[r2SCAN meta-GGA] intermetallic ScNiSn [P-62m] (remark: has imaginary modes; without LO-TO splitting): maximum zone-center phonon frequency (no LO-TO splitting) = 243 cm-1
[r²SCAN+rVV10 and r²SCAN] C3H11NO7P2Zn [P-1]: electron Fröhlich coupling constant = 2.81, electron-polaron binding energy Eb = 173 meV, polaron-renormalized electron effective mass = 1.2 m₀, Fröhlich electron-phonon coupling parameter for holes = 10.2, averaged LO-phonon energy ELO = 59 meV
[r²SCAN+rVV10] Zn(NO3)2·2H2O [P21/c]: average frequency weighted by the Zn partial VDOS = 157 cm-1, average frequency weighted by the N partial VDOS = 938 cm-1, average frequency weighted by the H partial VDOS = 1687 cm-1, average frequency weighted by the O partial VDOS = 476 cm-1
[r2SCAN meta-GGA] LiDyP4O12 [C2/c], T = 600 K: κph = 1.8 W/mK, lattice thermal conductivity without isotope scattering = 1.8 W/mK, polycrystalline lattice thermal conductivity (100 nm grain size) = 1.6 W/mK, phonon thermal diffusivity Dph = 0.62 mm²/s, ρc_v = 2.86 MJ/(m³ K), heat-capacity-weighted anharmonic linewidth-to-frequency ratio in percent = 3.8
[r²SCAN+rVV10] KYS2 [R-3m], at 300 K: phonon frequency at which cumulative κ_lat reaches 50% of the total = 79 cm-1, phonon frequency at which cumulative κ_lat reaches 90% of the total = 153 cm-1
[r²SCAN with spin–orbit coupling] SiC [P3m1], holes: thermopower at 300 K for a doping level of 1e+18 cm⁻³ = 596 μV/K, thermopower at 300 K for a doping level of 1e+19 cm⁻³ = 398 μV/K, thermopower at 300 K for a doping level of 1e+20 cm⁻³ = 208 μV/K, thermopower at 300 K for a doping level of 1e+21 cm⁻³ = 66 μV/K
[r²SCAN with spin–orbit coupling] lanthanum gallium fluoride LaGaF6 [Fm-3m], negative charge carriers (e⁻) (remark: The electrons are so heavy that they may hop rather than move in bands, which the calculation assumes): peak thermoelectric power factor per relaxation time at 300 K = 0.24 ×10¹⁰ W/(m K² s), peak thermoelectric power factor per relaxation time at 600 K = 0.24 ×10¹⁰ W/(m K² s), peak thermoelectric power factor per relaxation time at 900 K = 0.35 ×10¹⁰ W/(m K² s)
[r²SCAN+U] alpha-Mn2GeO4, T = 300 K: median mean free path Λ of thermal energy carriers = 26 nm, median group velocity of heat-carrying phonons = 3.0 km s⁻¹, median lifetime of heat-carrying phonons = 7.3 ps